DFT results

crystal; symmetry; system; functional; result
rhombohedral BInZr2; R-3m, #166; -; DFT (PBEsol); "D(E) averaged from about 0.2 eV below to about 0.2 eV above EF 0.595 states/eV per atom; Fermi velocity averaged over the Fermi surface 4.083 10⁵ m/s"
monoclinic HKSn; P21/m, #11; -; vdW-DF; calculated Eg^dir 0.438 eV
Al8P3Sb5; P3m1; on the lattice of Ga8P3Sb5; hybrid DFT (HSE06); calculated Eg^dir 0.689 eV
tetragonal Ba2O6SbTl; P4/mmm, #123; ordered, space group P4/mmm, 67% unlike pairs; DFT (r2SCAN); "volumetric mass density 7.685 g cm⁻³; mean distance to the closest neighbouring atom 2.200 Å"